Calculated properties

Si0.5Ge0.5(100)-(2×1), with one F on each dimer atom, etch step (*Ge)GeF3 + HF(g) → *GeH + GeF4(g) (HF breaking the last Ge-Ge back bond; once the site has reacted with 2 F2), simulation cell with a 1.22 nm² cross-section parallel to the surface / transition-state theory on HSE06-D3(BJ)//r2SCAN+rVV10 (remark: r2SCAN+rVV10 missed its lab check on barriers; one random arrangement of the alloy) / log10 of the rate per vacant site in s⁻¹ for barrier crossing from the gas phase, 1 Torr and 25 °C -25.7 / log10 of the rate per vacant site in s⁻¹ for barrier crossing from the gas phase, 1 Torr and 250 °C -13.7 / log10 of the rate per vacant site in s⁻¹ for barrier crossing from the gas phase, 1 Torr and 600 °C -7.2 / log10 of the first-order rate constant in s⁻¹ for reaction of the adsorbed reactant at 25 °C -21.0 / log10 of the first-order rate constant in s⁻¹ for reaction of the adsorbed reactant at 250 °C -6.8 / log10 of the first-order rate constant in s⁻¹ for reaction of the adsorbed reactant at 600 °C 0.7
H-covered Ge(111), reaction GeH3SiH3(g) + H* → SiH3* + GeH4(g) (exchange with a surface group; the two bonds swap partners) at a surface Ge atom, 1.25 nm² cell / transition-state theory on RPBE//r2SCAN+rVV10 (remark: not checked against measurements) / log₁₀ of the rate of crossing the barrier from the gas, per free site, in s⁻¹, at p = 1 Torr and T = 300 °C -18.4 / log₁₀ of the rate of crossing the barrier from the gas, per free site, in s⁻¹, at p = 1 Torr and T = 400 °C -15.3 / log₁₀ of the rate of crossing the barrier from the gas, per free site, in s⁻¹, at p = 1 Torr and T = 500 °C -12.9
α-cristobalite SiO2(101) surface with a coverage of 4.9 F/nm², etch step (*O)3SiF + H(g) → (*O)2SiF• + *OH (H• breaking the Si-O back bond, from the O side), computational cell spanning 1.63 nm² in the surface plane / transition-state theory on HSE06-D3(BJ)//r2SCAN+rVV10 with a CCSD(T) cluster correction (remark: this method missed its lab check on barriers; a lower path may exist; semilocal DFT tends to lower or remove radicals' barriers) / base-10 logarithm of the reaction rate in s⁻¹ per unoccupied site, starting from the gaseous reactant at 1 Torr and 25 °C -29.4 / base-10 logarithm of the reaction rate in s⁻¹ per unoccupied site, starting from the gaseous reactant at 1 Torr and 250 °C -14.5 / base-10 logarithm of the reaction rate in s⁻¹ per unoccupied site, starting from the gaseous reactant at 1 Torr and 600 °C -6.6
Si(100)-(2×1), with one Cl on each dimer atom, etch step (*O)2(*SiCl)SiCl + Cl(g) → (*O)2SiCl2 + *SiCl• (Cl• breaking the Si-Si dimer bond; O inserted in two of its back bonds), 1.18 nm² cell / transition-state theory on r2SCAN+rVV10 (remark: this method missed its lab check on barriers; a lower path may exist; semilocal DFT tends to lower or remove radicals' barriers; without the halogen atom's spin-orbit coupling) / log10 of the rate per vacant site in s⁻¹ for barrier crossing from the gas phase, 1 Torr and 25 °C 3.3 / log10 of the rate per vacant site in s⁻¹ for barrier crossing from the gas phase, 1 Torr and 250 °C 3.8 / log10 of the rate per vacant site in s⁻¹ for barrier crossing from the gas phase, 1 Torr and 600 °C 4.0
chlorinated monoclinic HfO2(-111), with 9.2 Cl per nm², ligand transfer Cl* + Ga(CH3)3 → CH3* + GaCl(CH3)2, which hands CH3 to a top Hf atom (originally bonded to 4 O and 3 Cl), 1.31 nm² cell / transition-state theory on ωB97M-V//r2SCAN+rVV10 (remark: r2SCAN+rVV10 missed its lab check on barriers; a lower path may exist; includes the strain of a crowded layer; the saddle may be that of another motion; this method's largest rise lies between other states) / log10 of the rate per vacant site in s⁻¹ for barrier crossing from the gas phase, 1 Torr and 150 °C -14.4 / log10 of the rate per vacant site in s⁻¹ for barrier crossing from the gas phase, 1 Torr and 250 °C -12.0 / log10 of the rate per vacant site in s⁻¹ for barrier crossing from the gas phase, 1 Torr and 350 °C -10.3 / log10 of the first-order rate constant in s⁻¹ for reaction of the adsorbed reactant at 150 °C -8.2 / log10 of the first-order rate constant in s⁻¹ for reaction of the adsorbed reactant at 250 °C -4.7 / log10 of the first-order rate constant in s⁻¹ for reaction of the adsorbed reactant at 350 °C -2.3
beta-Si3N4 (0001) surface bearing 6.0 NH2 and 6.0 NH per nm², etch step (*N)2GeF2 + HF(g) → (*N)GeF3···*NH (HF adding across the Ge-N back bond; once the site has reacted with 1 HF; Ge in place of the reacting Si atom; the site also has a dative bond to *NH2), simulation cell with a 1.50 nm² cross-section parallel to the surface / transition-state theory on ωB97M-V//r2SCAN+rVV10 (remark: r2SCAN+rVV10 missed its lab check on barriers) / log10 of the rate per vacant site in s⁻¹ for barrier crossing from the gas phase, 1 Torr and 250 °C 2.2 / log10 of the rate per vacant site in s⁻¹ for barrier crossing from the gas phase, 1 Torr and 600 °C 2.1 / log10 of the first-order rate constant in s⁻¹ for reaction of the adsorbed reactant at 25 °C 0.6 / log10 of the first-order rate constant in s⁻¹ for reaction of the adsorbed reactant at 250 °C 5.6 / log10 of the first-order rate constant in s⁻¹ for reaction of the adsorbed reactant at 600 °C 8.3
bare monoclinic ZrO2(001), etch step PF3(g) → F (on 2 Zr) + PF2 (on 1 O and 1 Zr), with the surface's Zr-O parted (PF3 breaking its P-F bond), 1.07 nm² cell / transition-state theory on RPBE//r2SCAN+rVV10 (remark: not checked against measurements; the surface is metastable, as it has a lower form) / log10 of the rate per vacant site in s⁻¹ for barrier crossing from the gas phase, 1 Torr and 600 °C -1.3
hydroxylated β-Ga2O3(010) with a terminal-OH coverage of 5.8 per nm² and a bridging-OH coverage of 5.8 per nm², reaction O-InMe(dmp)* + H2O → O-In(OH)(dmp)* + CH4 (co-reactant's ligand exchange; following O-H* + InMe2(dmp) → O-InMe(dmp)* + CH4; the grafted In is bonded to two OH of the surface; dmp = 3-dimethylaminopropyl), cell cross-section 1.37 nm² parallel to the surface / transition-state theory on RPBE//r2SCAN+rVV10 (remark: r2SCAN+rVV10 missed its lab check on barriers; a higher saddle may lie on the way; the barrier may be largely the molecule's release from another site) / log₁₀ of the rate of crossing the barrier from the gas, per free site, in s⁻¹, at p = 1 Torr and T = 100 °C -17.0 / log₁₀ of the rate of crossing the barrier from the gas, per free site, in s⁻¹, at p = 1 Torr and T = 200 °C -13.2 / log₁₀ of the rate of crossing the barrier from the gas, per free site, in s⁻¹, at p = 1 Torr and T = 300 °C -10.7 / log₁₀ of the rate of crossing the barrier from the gas, per free site, in s⁻¹, at p = 1 Torr and T = 400 °C -8.9
hydroxylated α-Al2O3(0001), with 15.3 bridging OH per nm², reaction O-AlEt2* + H2O2 → O-AlEt(OEt)* + H2O (oxidant's insertion; following O-H* + AlEt3 → O-AlEt2* + C2H6; the grafted Al is bonded to one O and one OH of the surface), 1.37 nm² cell / transition-state theory on RPBE//r2SCAN+rVV10 (remark: not checked against measurements) / log₁₀ of the rate of crossing the barrier from the gas, per free site, in s⁻¹, at p = 1 Torr and T = 100 °C -3.9 / log₁₀ of the rate of crossing the barrier from the gas, per free site, in s⁻¹, at p = 1 Torr and T = 200 °C -2.8 / log₁₀ of the rate of crossing the barrier from the gas, per free site, in s⁻¹, at p = 1 Torr and T = 300 °C -2.1 / log₁₀ of the rate of crossing the barrier from the gas, per free site, in s⁻¹, at p = 1 Torr and T = 400 °C -1.6 / log₁₀ of the first-order rate constant for reaction from the adsorbed state, in s⁻¹, at 100 °C 4.1 / log₁₀ of the first-order rate constant for reaction from the adsorbed state, in s⁻¹, at 200 °C 5.8
otherwise H-covered 4H-SiC(11-20), reaction SiH2(g) + CH3* → CH2(SiH3)* (insertion in a surface bond) at a surface Si atom, a neighbouring C bears H, 1.07 nm² cell / transition-state theory on HSE06-D3(BJ)//r2SCAN+rVV10 (remark: not checked against measurements) / base-10 logarithm of the forward reaction rate (s⁻¹ per vacant site) for the gaseous reactant at 1 Torr and 1100 °C 1.8 / base-10 logarithm of the forward reaction rate (s⁻¹ per vacant site) for the gaseous reactant at 1 Torr and 1350 °C 2.1 / base-10 logarithm of the forward reaction rate (s⁻¹ per vacant site) for the gaseous reactant at 1 Torr and 1600 °C 2.3 / log10 of the first-order rate constant in s⁻¹ for barrier crossing from the adsorbed state at 1100 °C 9.8 / log10 of the first-order rate constant in s⁻¹ for barrier crossing from the adsorbed state at 1350 °C 10.2
AlN(10-10) surface without adsorbates, reaction H2 → H* + H* (dissociative adsorption), cell cross-section 0.93 nm² parallel to the surface / transition-state theory on RPBE//r2SCAN+rVV10 (remark: r2SCAN+rVV10 missed its lab check on barriers) / log₁₀ of the rate of crossing the barrier from the gas, per free site, in s⁻¹, at p = 1 Torr and T = 100 °C 2.9 / log₁₀ of the rate of crossing the barrier from the gas, per free site, in s⁻¹, at p = 1 Torr and T = 200 °C 3.0 / log₁₀ of the rate of crossing the barrier from the gas, per free site, in s⁻¹, at p = 1 Torr and T = 300 °C 3.1 / log₁₀ of the rate of crossing the barrier from the gas, per free site, in s⁻¹, at p = 1 Torr and T = 400 °C 3.2
pristine rutile TiO2(110), etch step *TiF + HF(g) → *TiF-F + H (on 1 O) (HF splitting its H-F bond; once the site has reacted with 1 HF), simulation cell with a 1.15 nm² cross-section parallel to the surface / transition-state theory on r2SCAN+rVV10 (remark: not checked against measurements; a higher saddle may lie on the way; sensitive to the slab's thickness) / log10 of the rate per vacant site in s⁻¹ for barrier crossing from the gas phase, 1 Torr and 250 °C 2.5 / log10 of the rate per vacant site in s⁻¹ for barrier crossing from the gas phase, 1 Torr and 600 °C 2.6 / log10 of the first-order rate constant in s⁻¹ for reaction of the adsorbed reactant at 25 °C -2.4 / log10 of the first-order rate constant in s⁻¹ for reaction of the adsorbed reactant at 250 °C 4.4 / log10 of the first-order rate constant in s⁻¹ for reaction of the adsorbed reactant at 600 °C 8.0